crystal; symmetry; method; remark; bulk modulus divided by modulus of rigidity; speed of sound (longitudinal) [km s⁻¹]; S-wave velocity VS [km s⁻¹]; Debye velocity [km s⁻¹]; Debye temperature [K]; lower limit of lattice thermal conductivity [W/mK]; observed
type-I clathrate Na4Si23; -; r²SCAN; metallic, and in good metals electrons carry most of the heat; 1.65; 8.10; 4.69; 5.20; 574; 1.3; Debye temperature = 570 K (clathrate type-I, X-ray powder diffraction)
Ru2IrGa3; P4/mmm; r²SCAN; metallic, and in good metals electrons carry most of the heat; 2.24; 5.52; 2.92; 3.26; 408; 1.1; -
C12H12Br3N2Sb; No. 2; r²SCAN+rVV10; -; 2.53; 3.13; 1.59; 1.78; 228; 0.65; -
Ca2Zn5Ga; Cmcm; r²SCAN; metallic, and in good metals electrons carry most of the heat; 1.95; 4.41; 2.43; 2.71; 300; 0.71; -
CaRu2O6; No. 162; r²SCAN; -; 2.25; 5.98; 3.16; 3.53; 452; 1.3; -
Cs2NaRhH6; No. 164; r²SCAN; -; 1.63; 2.52; 1.46; 1.62; 180; 0.42; -
La3Mg2Ga9; No. 71; r²SCAN; metallic, and in good metals electrons carry most of the heat; 1.53; 4.51; 2.67; 2.95; 319; 0.72; -
La2PdAs2; No. 194; r²SCAN+rVV10; metallic, and in good metals electrons carry most of the heat; 2.06; 4.55; 2.47; 2.75; 280; 0.62; -
La2(CN2)NCl; Cmmm; r²SCAN; -; 2.94; 4.86; 2.35; 2.64; 299; 0.77; -
Sc5Pd4Cu; No. 123; r²SCAN; metallic, and in good metals electrons carry most of the heat; 2.92; 5.02; 2.43; 2.73; 312; 0.81; -
CsCu2ICl2; No. 11; r²SCAN+rVV10; -; 2.53; 2.51; 1.28; 1.43; 141; 0.31; -
PdO2 (palladium dioxide); No. 58; r²SCAN; -; 2.24; 6.73; 3.56; 3.98; 542; 1.6; -
LaYO3 (lanthanum yttrium oxide); No. 11; r²SCAN; -; 2.22; 5.29; 2.81; 3.14; 352; 0.86; -
CaZn3; No. 62; r²SCAN; metallic, and in good metals electrons carry most of the heat; 2.04; 4.19; 2.28; 2.54; 285; 0.69; -
Sc4RhPt2Ag; No. 166; r²SCAN; metallic, and in good metals electrons carry most of the heat; 2.75; 4.66; 2.31; 2.59; 295; 0.75; -
Sc5NiPt4; P4/mmm; r²SCAN; metallic, and in good metals electrons carry most of the heat; 3.13; 4.47; 2.12; 2.38; 274; 0.72; -